Computed values

| compound | symmetry | system | method | result |
|---|---|---|---|---|
| PbTe | Pm-3m | - | DFT (PBEsol) | near-Fermi-level density of states (DOS, window half-width ≈ 0.2 eV) 0.638 states/eV per atom; ⟨vF⟩ 6.854 10⁵ m/s |
| TiW3C2N2 | P3m1 | constrained to the CrW3C2N2 lattice | r2SCAN meta-GGA | near-Fermi-level density of states (DOS, window half-width ≈ 0.2 eV) 0.269 states/eV per atom; spin polarization P close to the Fermi level -8.62 %; maximum local spin moment 0.453 Bohr magnetons |
| Eu2BiSb2 | Immm | 0.5 GPa | N12 | near-Fermi-level density of states (DOS, window half-width ≈ 0.2 eV) 1.054 states/eV per atom; spin polarization P close to the Fermi level 64.87 %; maximum local spin moment 6.611 Bohr magnetons |
| Zr4WC4 | I4/m | - | LDA (VWN) | near-Fermi-level density of states (DOS, window half-width ≈ 0.2 eV) 0.417 states/eV per atom |
| AgCu | P4/mmm | - | PBEsol+SOC | near-Fermi-level density of states (DOS, window half-width ≈ 0.2 eV) 0.288 states/eV per atom |
| ZrRhAl5 | P4/mmm | (100) plane strained biaxially by -0.8% | DFT (PBEsol) | near-Fermi-level density of states (DOS, window half-width ≈ 0.2 eV) 0.327 states/eV per atom; ΔE vs. the undeformed cell 2.007 meV per atom; average of the two in-plane principal stresses (tension taken as positive) -2.293 GPa |
| HfTiMoPd | P4mm | (001) biaxial strain, ε∥ = +3.6%, ε⊥ = 0 | GAM | near-Fermi-level density of states (DOS, window half-width ≈ 0.2 eV) 0.826 states/eV per atom; ⟨vF⟩ 3.413 10⁵ m/s; ΔE vs. the undeformed cell 43.06 meV per atom; average of the two in-plane principal stresses (tension taken as positive) 11.03 GPa |
| Nb3B4 | Immm | (010) biaxial strain, ε∥ = +2.4%, ε⊥ = 0 | rev-vdW-DF2 | near-Fermi-level density of states (DOS, window half-width ≈ 0.2 eV) 0.308 states/eV per atom |
| Pt3Co5Pd2 | P3m1 | - | AM05 | near-Fermi-level density of states (DOS, window half-width ≈ 0.2 eV) 1.076 states/eV per atom; spin polarization P close to the Fermi level -65.16 %; maximum local spin moment 2.009 Bohr magnetons |
| KNaZnCdBiSb | P3m1 | - | r2SCAN meta-GGA | near-Fermi-level density of states (DOS, window half-width ≈ 0.2 eV) 0.049 states/eV per atom |
| Au6In2Sb | C2/m | - | SG4 | near-Fermi-level density of states (DOS, window half-width ≈ 0.2 eV) 0.344 states/eV per atom |
| CrMn2 | Fd-3m | - | DFT-LDA | near-Fermi-level density of states (DOS, window half-width ≈ 0.2 eV) 1.438 states/eV per atom |